Computed values

Crystal  System  Functional  Remark  Intrinsic switching field from the maximum slope of the energy path, forward [MV/cm]  Homogeneous-switching coercive field from the path's steepest slope, backward [MV/cm]
polar Pca2₁ phase of Hf0.5Zr0.5O2 with 6.25 cat.% Al and compensating vacancies on 1.56% of O sites  biaxially strained (0%) (111) film, single Hf15Zr15Al2O63 SQS, coherent polarization reversal by exchange of the polar and nonpolar spacer layers  r²SCAN  the same calculation in r2SCAN+rVV10 missed its lab check; another path to the same state is lower; real films switch at far lower fields  8.5  6.4
polar orthorhombic (Pca21) ZrO2 with Mg on 3.12% of the cation sites and compensating vacancies on 1.56% of the O sites  (111) film at +1% biaxial strain, one quasi-random Zr31MgO63 cell, uniform polarization reversal with the polar and spacer layers swapping roles  r²SCAN  the same calculation in r2SCAN+rVV10 missed its lab check; real films switch at far lower fields  8.0  6.5
Zn and Ti co-doped wurtzite AlN (8.33% and 8.33% of cation sites, respectively)  zero stress, single Al40Zn4Ti4N48 SQS, homogeneous polarization switching via the nonpolar h-BN-like phase  r2SCAN+rVV10  this method missed its lab check; real films switch at far lower fields  24.6  23.6
wurtzite Zn0.67Mg0.33O with Y on 8.33% of the cation sites and compensating vacancies on 4.17% of the cation sites  stress-free, one quasi-random Zn26Mg16Y4O48 cell, uniform polarization reversal through the layered hexagonal structure  r²SCAN  the same calculation in r2SCAN+rVV10 missed its lab check; includes an atom's hop to another site; real films switch at far lower fields  11.0  10.3
wurtzite GaN with Er on 33.3% of the cation sites  stress-free, one quasi-random Ga32Er16N48 cell, uniform polarization reversal through the layered hexagonal structure  GGA-PBEsol  the same calculation in r2SCAN+rVV10 missed its lab check; real films switch at far lower fields  21.0  21.2
polar orthorhombic (Pca21) ZrO2 with Te on 3.12% of the cation sites  stress-free, one quasi-random Zr31TeO64 cell, uniform polarization reversal through the tetragonal structure  r2SCAN+rVV10  this method missed its lab check; real films switch at far lower fields  13.8  13.3
Mg-substituted wurtzite ZnO (66.7% cation-site substitution)  (0001) thin film, in-plane biaxial strain +2%, one Mg32Zn16O48 quasirandom supercell, homogeneous ferroelectric switching along the path through the planar h-BN-like configuration  GGA-PBEsol  the same calculation in r2SCAN+rVV10 missed its lab check; real films switch at far lower fields  6.9  7.0
Ca and V co-doped wurtzite AlN (8.33% and 4.17% of cation sites, respectively)  zero stress, single Al42Ca4V2N48 SQS, homogeneous polarization switching via the nonpolar h-BN-like phase  DFT-LDA  the same calculation in r2SCAN+rVV10 missed its lab check; real films switch at far lower fields  21.7  21.6
polar orthorhombic (Pca21) HfO2 with Ba on 3.12% of the cation sites and compensating vacancies on 1.56% of the O sites  (111) film at -2% biaxial strain, one quasi-random Hf31BaO63 cell, uniform polarization reversal through the tetragonal structure  DFT-LDA  the same calculation in r2SCAN+rVV10 missed its lab check; the tetragonal structure is no minimum here, so the path may pass by others; real films switch at far lower fields  14.0  9.3
polar orthorhombic HfO2 (space group Pca2_1) with 6.25% of the cations replaced by Ca and 6.25% by Mo  stress-free boundary conditions, one quasirandom Hf28Ca2Mo2O64 simulation cell, whole-cell polarization switching that swaps polar and spacer layers  r2SCAN+rVV10  this method missed its lab check; another path to the same state is lower; real films switch at far lower fields  10.7  11.7
wurtzite AlN with Gd on 33.3% of the cation sites  (0001) film at +2% biaxial strain, one quasi-random Al32Gd16N48 cell, uniform polarization reversal through the layered hexagonal structure  GGA-PBEsol  the same calculation in r2SCAN+rVV10 missed its lab check; real films switch at far lower fields  23.4  23.8
P6_3mc ZnO  uniform switching path through layered-hexagonal, (0001) film, ε_biax = +2%  DFT-LDA  the same calculation in r2SCAN+rVV10 missed its lab check; real films switch at far lower fields  20.7  20.7
polar Pca2₁ phase of HfO2 with 6.25 cat.% Al and compensating vacancies on 1.56% of O sites  uniform cation-plane-crossing switching path through Pbcm (oxygen crosses), (001) film, ε_biax = +2%, one quasirandom Hf30Al2O63 cell  DFT-LDA  the same calculation in r2SCAN+rVV10 missed its lab check; real films switch at far lower fields  19.7  16.5
wurtzite AlN with B on 8.33% of the cation sites  stress-free, one quasi-random Al44B4N48 cell, uniform polarization reversal through the layered hexagonal structure  r2SCAN+rVV10  this method missed its lab check; real films switch at far lower fields  33.1  33.0
polar orthorhombic (Pca21) Hf0.5Zr0.5O2 with Si on 6.25% of the cation sites and uncompensated vacancies on 3.12% of the O sites  stress-free, one quasi-random Hf15Zr15Si2O62 cell, uniform polarization reversal with the polar and spacer layers swapping roles  DFT-LDA  the same calculation in r2SCAN+rVV10 missed its lab check; the polar phase is strongly distorted; real films switch at far lower fields  7.2  5.5
substoichiometric polar Pca2_1 HfO2 with uncompensated oxygen vacancies occupying 1.56% of the O sublattice  (111) film at 0% biaxial strain, Hf32O63 cell, uniform polarization reversal with the polar and spacer layers swapping roles  r2SCAN+rVV10  this method missed its lab check; another path to the same state is lower; real films switch at far lower fields  17.4  15.6